DFT results

transition-state theory on rev-vdW-DF2//r²SCAN+rVV10 gives the reaction C8H17S* + H2 → OctSH + H* at a full inhibitor layer of 1-octanethiol (bound by OctSH → C8H17S* + ½ H2; 6.1 per nm²) on clean Cu(111) (surface cell area 1.48 nm², p = 10 Pa) (remark: r2SCAN+rVV10 missed its lab check on layers' densities and losses; a higher saddle may lie on the way) a common logarithm of the rate coefficient for the reverse process (per second) at 250 °C of 10.3 and a log10 of the reaction probability at 250 °C of -15.3.
transition-state theory on rev-vdW-DF2//r²SCAN+rVV10 gives the reaction HfCl4 → HfCl3* + Cl* at a full inhibitor layer of octylphosphonic acid (bound by OctPO3H2 → PC8H18O3* + ½ H2; 5.4 per nm²) on clean W(110) (surface cell area 1.48 nm², p = 10 Pa) (remark: not checked against measurements; a higher saddle may lie on the way; from a constrained structure, not a true saddle; includes a rearrangement of the surface; other bonds change too; the inhibitors move aside, over an unknown barrier; with estimated vibrations) a common logarithm of the rate coefficient for the reverse process (per second) at 250 °C of -5.2.
transition-state theory on optB88-vdW//r²SCAN+rVV10 predicts that the reaction MoF6 → MoF5* + F* at a full inhibitor layer of acetylacetone (enol) (bound by Hacac → C5H7O2* + ½ H2; 3.4 per nm²) on bare TiN(100) slab (surface cell area 1.78 nm², p = 10 Pa) (remark: not checked against measurements; a product has no bond to the surface, and might desorb; each molecule is taken to wait as the bound ion; from a constrained structure, not a true saddle; its electronic state is in doubt; the top may be a constrained point on the way into the layer; with estimated vibrations) has a common logarithm of the rate coefficient for the reverse process (per second) at 400 °C of -2.4.
transition-state theory on optB88-vdW//r²SCAN+rVV10 predicts that the reaction RuO4 → RuO3* + O* at a full inhibitor layer of 1-octanethiol (bound by OctSH → C8H17S* + ½ H2; 5.7 per nm²) on clean Ru(0001) (surface cell area 1.57 nm², p = 10 Pa) (remark: not checked against measurements; from a constrained structure, not a true saddle; other bonds change too; the inhibitors move aside, over an unknown barrier; the rate leaves out the wait in a deeper state, so may be far too fast; the top may be a constrained point on the way into the layer; with estimated vibrations) has a common logarithm of the rate coefficient for the reverse process (per second) at 250 °C of -16.0.